formula & system & functional & remark & result \\
\hline
free pair of neutral iron and xenon atoms & lowest electronic state found, classical scattering by the repulsive part of the potential, Xe striking Fe at rest, by laboratory energy & scalar-relativistic r2SCAN & not checked against measurements & S_n at 335 eV 632 eV Å²; S_n at 1005 eV 1180 eV Å²; S_n at 3351 eV 2130 eV Å²; S_n at 10053 eV 3360 eV Å² \\
free pair of neutral oxygen and phosphorus atoms & lowest electronic state found, classical scattering by the repulsive part of the potential, P striking O at rest, by laboratory energy & scalar-relativistic r2SCAN & not checked against measurements & S_n at 294 eV 266 eV Å²; S_n at 881 eV 445 eV Å²; S_n at 2936 eV 611 eV Å²; S_n at 8808 eV 726 eV Å² \\
an isolated pair of neutral Ta and Au atoms & lowest electronic state found, classical scattering by the repulsive part of the potential, Au striking Ta at rest, by laboratory energy & scalar-relativistic r2SCAN & not checked against measurements & S_n at 209 eV 564 eV Å²; S_n at 627 eV 1140 eV Å²; S_n at 2089 eV 2290 eV Å²; S_n at 6266 eV 4060 eV Å² \\
an isolated pair of neutral Mg and Ir atoms & lowest electronic state found, classical scattering by the repulsive part of the potential, Ir striking Mg at rest, by laboratory energy & scalar-relativistic r2SCAN & not checked against measurements & S_n at 891 eV 665 eV Å²; S_n at 2673 eV 1230 eV Å²; S_n at 8909 eV 2120 eV Å²; S_n at 26726 eV 3200 eV Å² \\
free pair of neutral beryllium and scandium atoms & lowest electronic state found, classical scattering by the repulsive part of the potential, Sc striking Be at rest, by laboratory energy & scalar-relativistic r2SCAN & not checked against measurements & S_n at 599 eV 309 eV Å²; S_n at 1797 eV 457 eV Å²; S_n at 5988 eV 594 eV Å²; S_n at 17965 eV 657 eV Å² \\
free pair of neutral boron and manganese atoms & lowest electronic state found, classical scattering by the repulsive part of the potential, Mn striking B at rest, by laboratory energy & scalar-relativistic r2SCAN & not checked against measurements & S_n at 608 eV 294 eV Å²; S_n at 1825 eV 498 eV Å²; S_n at 6082 eV 716 eV Å²; S_n at 18246 eV 858 eV Å² \\
an isolated pair of neutral Pd and Sb atoms & lowest electronic state found, classical scattering by the repulsive part of the potential, Pd striking Sb at rest, by laboratory energy & scalar-relativistic r2SCAN & not checked against measurements & S_n at 187 eV 496 eV Å²; S_n at 562 eV 979 eV Å²; S_n at 1874 eV 1830 eV Å²; S_n at 5622 eV 3000 eV Å² \\
free pair of neutral krypton and iridium atoms & lowest electronic state found, classical scattering by the repulsive part of the potential, Ir striking Kr at rest, by laboratory energy & scalar-relativistic r2SCAN & not checked against measurements & S_n at 329 eV 690 eV Å²; S_n at 988 eV 1360 eV Å²; S_n at 3294 eV 2580 eV Å²; S_n at 9881 eV 4270 eV Å² \\
free pair of neutral iron and arsenic atoms & lowest electronic state found, classical scattering by the repulsive part of the potential, Fe striking As at rest, by laboratory energy & scalar-relativistic r2SCAN & not checked against measurements & S_n at 175 eV 311 eV Å²; S_n at 524 eV 586 eV Å²; S_n at 1745 eV 1030 eV Å²; S_n at 5236 eV 1550 eV Å² \\
free pair of neutral cobalt and rhenium atoms & lowest electronic state found, classical scattering by the repulsive part of the potential, Re striking Co at rest, by laboratory energy & scalar-relativistic r2SCAN & not checked against measurements & S_n at 416 eV 597 eV Å²; S_n at 1248 eV 1200 eV Å²; S_n at 4160 eV 2360 eV Å²; S_n at 12479 eV 3980 eV Å² \\
free pair of neutral aluminum and xenon atoms & lowest electronic state found, classical scattering by the repulsive part of the potential, Al striking Xe at rest, by laboratory energy & scalar-relativistic r2SCAN & not checked against measurements & S_n at 121 eV 153 eV Å²; S_n at 362 eV 255 eV Å²; S_n at 1206 eV 424 eV Å²; S_n at 3617 eV 595 eV Å² \\
free pair of neutral arsenic and antimony atoms & lowest electronic state found, classical scattering by the repulsive part of the potential, As striking Sb at rest, by laboratory energy & scalar-relativistic r2SCAN & not checked against measurements & S_n at 162 eV 362 eV Å²; S_n at 485 eV 691 eV Å²; S_n at 1615 eV 1290 eV Å²; S_n at 4846 eV 2020 eV Å² \\
free pair of neutral phosphorus and iodine atoms & lowest electronic state found, classical scattering by the repulsive part of the potential, I striking P at rest, by laboratory energy & scalar-relativistic r2SCAN & not checked against measurements & S_n at 510 eV 727 eV Å²; S_n at 1529 eV 1260 eV Å²; S_n at 5097 eV 2130 eV Å²; S_n at 15291 eV 3020 eV Å² \\
free pair of neutral scandium and tungsten atoms & lowest electronic state found, classical scattering by the repulsive part of the potential, Sc striking W at rest, by laboratory energy & scalar-relativistic r2SCAN & not checked against measurements & S_n at 124 eV 159 eV Å²; S_n at 373 eV 307 eV Å²; S_n at 1245 eV 577 eV Å²; S_n at 3734 eV 919 eV Å² \\
free pair of neutral zirconium and iodine atoms & lowest electronic state found, classical scattering by the repulsive part of the potential, Zr striking I at rest, by laboratory energy & scalar-relativistic r2SCAN & not checked against measurements & S_n at 172 eV 485 eV Å²; S_n at 516 eV 892 eV Å²; S_n at 1719 eV 1600 eV Å²; S_n at 5157 eV 2570 eV Å² \\
free pair of neutral carbon and scandium atoms & lowest electronic state found, classical scattering by the repulsive part of the potential, Sc striking C at rest, by laboratory energy & scalar-relativistic r2SCAN & not checked against measurements & S_n at 474 eV 302 eV Å²; S_n at 1423 eV 523 eV Å²; S_n at 4743 eV 739 eV Å²; S_n at 14229 eV 871 eV Å² \\
an isolated pair of neutral K and Ru atoms & lowest electronic state found, classical scattering by the repulsive part of the potential, Ru striking K at rest, by laboratory energy & scalar-relativistic r2SCAN & not checked against measurements & S_n at 359 eV 557 eV Å²; S_n at 1076 eV 1040 eV Å²; S_n at 3585 eV 1880 eV Å²; S_n at 10755 eV 2760 eV Å² \\
free pair of neutral phosphorus and calcium atoms & lowest electronic state found, classical scattering by the repulsive part of the potential, P striking Ca at rest, by laboratory energy & scalar-relativistic r2SCAN & not checked against measurements & S_n at 177 eV 292 eV Å²; S_n at 532 eV 502 eV Å²; S_n at 1773 eV 723 eV Å²; S_n at 5319 eV 943 eV Å² \\
free pair of neutral germanium and tungsten atoms & lowest electronic state found, classical scattering by the repulsive part of the potential, Ge striking W at rest, by laboratory energy & scalar-relativistic r2SCAN & not checked against measurements & S_n at 140 eV 260 eV Å²; S_n at 419 eV 499 eV Å²; S_n at 1395 eV 943 eV Å²; S_n at 4185 eV 1590 eV Å² \\
free pair of neutral beryllium and antimony atoms & lowest electronic state found, classical scattering by the repulsive part of the potential, Be striking Sb at rest, by laboratory energy & scalar-relativistic r2SCAN & not checked against measurements & S_n at 107 eV 34.8 eV Å²; S_n at 322 eV 56.7 eV Å²; S_n at 1074 eV 83.2 eV Å²; S_n at 3222 eV 103 eV Å² \\
an isolated pair of neutral O and Nb atoms & lowest electronic state found, classical scattering by the repulsive part of the potential, O striking Nb at rest, by laboratory energy & scalar-relativistic r2SCAN & not checked against measurements & S_n at 117 eV 73.6 eV Å²; S_n at 352 eV 139 eV Å²; S_n at 1172 eV 233 eV Å²; S_n at 3517 eV 313 eV Å² \\
free pair of neutral chromium and iron atoms & lowest electronic state found, classical scattering by the repulsive part of the potential, Fe striking Cr at rest, by laboratory energy & scalar-relativistic r2SCAN & not checked against measurements & S_n at 207 eV 293 eV Å²; S_n at 622 eV 556 eV Å²; S_n at 2074 eV 1030 eV Å²; S_n at 6222 eV 1620 eV Å² \\
an isolated pair of neutral V and Kr atoms & lowest electronic state found, classical scattering by the repulsive part of the potential, V striking Kr at rest, by laboratory energy & scalar-relativistic r2SCAN & not checked against measurements & S_n at 161 eV 312 eV Å²; S_n at 482 eV 560 eV Å²; S_n at 1608 eV 953 eV Å²; S_n at 4824 eV 1400 eV Å² \\
free pair of neutral rhodium and rhenium atoms & lowest electronic state found, classical scattering by the repulsive part of the potential, Re striking Rh at rest, by laboratory energy & scalar-relativistic r2SCAN & not checked against measurements & S_n at 281 eV 617 eV Å²; S_n at 843 eV 1270 eV Å²; S_n at 2809 eV 2540 eV Å²; S_n at 8428 eV 4320 eV Å² \\
free pair of neutral selenium and thallium atoms & lowest electronic state found, classical scattering by the repulsive part of the potential, Se striking Tl at rest, by laboratory energy & scalar-relativistic r2SCAN & not checked against measurements & S_n at 139 eV 281 eV Å²; S_n at 416 eV 550 eV Å²; S_n at 1386 eV 1050 eV Å²; S_n at 4159 eV 1730 eV Å² \\
free pair of neutral sulfur and xenon atoms & lowest electronic state found, classical scattering by the repulsive part of the potential, Xe striking S at rest, by laboratory energy & scalar-relativistic r2SCAN & not checked against measurements & S_n at 510 eV 762 eV Å²; S_n at 1529 eV 1350 eV Å²; S_n at 5095 eV 2210 eV Å²; S_n at 15286 eV 3160 eV Å² \\
free pair of neutral oxygen and thallium atoms & lowest electronic state found, classical scattering by the repulsive part of the potential, Tl striking O at rest, by laboratory energy & scalar-relativistic r2SCAN & not checked against measurements & S_n at 1377 eV 601 eV Å²; S_n at 4132 eV 1100 eV Å²; S_n at 13775 eV 1880 eV Å²; S_n at 41324 eV 2710 eV Å² \\
free pair of neutral helium and gallium atoms & lowest electronic state found, classical scattering by the repulsive part of the potential, Ga striking He at rest, by laboratory energy & scalar-relativistic r2SCAN & not checked against measurements & S_n at 1842 eV 247 eV Å²; S_n at 5526 eV 346 eV Å²; S_n at 18419 eV 443 eV Å²; S_n at 55258 eV 483 eV Å² \\
free pair of neutral scandium and technetium atoms & lowest electronic state found, classical scattering by the repulsive part of the potential, Sc striking Tc at rest, by laboratory energy & scalar-relativistic r2SCAN & not checked against measurements & S_n at 146 eV 230 eV Å²; S_n at 438 eV 447 eV Å²; S_n at 1459 eV 832 eV Å²; S_n at 4378 eV 1250 eV Å² \\
free pair of neutral fluorine and cadmium atoms & lowest electronic state found, classical scattering by the repulsive part of the potential, Cd striking F at rest, by laboratory energy & scalar-relativistic r2SCAN & not checked against measurements & S_n at 692 eV 532 eV Å²; S_n at 2075 eV 939 eV Å²; S_n at 6917 eV 1570 eV Å²; S_n at 20751 eV 2180 eV Å² \\
free pair of neutral helium and oxygen atoms & lowest electronic state found, classical scattering by the repulsive part of the potential, He striking O at rest, by laboratory energy & scalar-relativistic r2SCAN & not checked against measurements & S_n at 125 eV 21.8 eV Å²; S_n at 375 eV 30.9 eV Å²; S_n at 1250 eV 33.2 eV Å²; S_n at 3751 eV 25.6 eV Å² \\
an isolated pair of neutral Ru and Lu atoms & lowest electronic state found, classical scattering by the repulsive part of the potential, Ru striking Lu at rest, by laboratory energy & scalar-relativistic r2SCAN & not checked against measurements & S_n at 158 eV 335 eV Å²; S_n at 473 eV 685 eV Å²; S_n at 1578 eV 1370 eV Å²; S_n at 4733 eV 2330 eV Å² \\